Calculated properties

Crystal  Space group  System  Method  Remark  Result
Ti2N  P42/mnm  F trapped at a vacancy of N, F next to 6 Ti, including the vacancy's formation, F taken from HF with release of H2, removed N referred to the pure element  PBEsol on rescaled r²SCAN geometries  not checked against measurements  dissolution energy neglecting zero-point vibrations 4.05 eV; ZPE-corrected solution energy (ZPE from r2SCAN) 4.00 eV
a-SiO₂  -  one CH4 molecule, lowest-energy site in one cell, centered 3.24 Å from the nearest atom of the pristine glass, shortest contact H–O 2.65 Å  r²SCAN on r²SCAN+rVV10 geometries  not checked against measurements; a learned potential made the glass  solution energy E_sol (gas-phase reference, negative = bound) -0.08 eV
ditantalum nitride  P3̄1m  Ru_N, energetically preferred site among the inequivalent ones  PBEsol on r²SCAN geometries  not checked against measurements  heat of solution of ruthenium (references: bulk Ru, N₂) 7.66 eV
added Hf atom in a-Ta₄N₅  -  relaxed from the largest voids, site-averaged  RPBE on r²SCAN geometries  not checked against measurements; a learned potential made the glass; the glass settled further at some sites  dissolution energy relative to bulk Hf -0.96 eV
nickel monosilicide  Pnma  Sᵢ, most stable site, S takes a site of Ni and pushes that atom out, S next to 2 Ni and 4 Si, host Ni displaced off the lattice sites, S taken from H2S with release of H2  r2SCAN meta-GGA  not checked against measurements  dissolution energy neglecting zero-point vibrations 3.78 eV; E_sol (with ZPE) 3.70 eV
excess Al atom in borophosphosilicate glass with B/Si = 3/14 and P/Si = 2/14  -  defect charge +2, EF at mid-gap, mean over cells (lowest-energy site in each)  r²SCAN+rVV10 on r²SCAN geometries  not checked against measurements; the glass is a bond-switching model; an electronic state is unsure; charge or spin leaves the guest in some cells  dissolution energy relative to bulk Al 0.73 eV; formation energy with μ_Al set to the energy of an isolated Al atom -3.00 eV
cobalt aluminide  Pm3̄m  C bound to the Co vacancy, C coordination: 1 Co + 4 Al, vacancy E_f included, reference states: C (diamond) and pure Co  r²SCAN+rVV10 on rescaled r²SCAN geometries  not checked against measurements; run without spin, though r2SCAN would give the crystal moments  dissolution energy neglecting zero-point vibrations 4.44 eV
added La atom in a-LaAlO₃  -  defect charge +2, EF at mid-gap, mean over cells (lowest-energy site in each)  HSE06 on r²SCAN geometries  not checked against measurements; a learned potential made the glass; charge or spin leaves the guest in some cells  formation energy with μ_La set to the energy of an isolated La atom -6.88 eV